According to r2SCAN molecular dynamics, the recoil ejection of Si(NH2) from the surface of rearranged NH2/NH-functionalized a-Si3N4 surface (Si(NH2) with 3 Si-N bonds to the surface given 15.18 eV of translational energy straight out along the normal, its Si starting 2.25 Å under the highest atom, single run in a 1.16 nm² cell at 0 K) (remark: a learned potential made the glass) has an upward displacement of the Si(NH2) after 132.42 fs of 3.51 Å and an upward displacement of the Si(NH2) after 186.79 fs of 4.01 Å.